* monoclinic hafnium oxide (P2$_{1}$/c), Zr-Ti pair (Zr$_{Hf}$–Ti$_{Hf}$), charge -1, spin 1/2, about C1 symmetry, nucleus: Hf with 7 O at 2.05 to 2.25 Å, 3.41 Å from the atom with the most spin: hybrid DFT (HSE06) (remark: hardly checked against measurements for such a metal; the isotropic part lacks core polarization) ¹⁷⁷Hf A-tensor eigenvalue of smallest magnitude 6.92 MHz, ¹⁷⁷Hf A-tensor eigenvalue of intermediate magnitude 7.24 MHz, ¹⁷⁷Hf principal hyperfine coupling constant (largest in magnitude) 7.62 MHz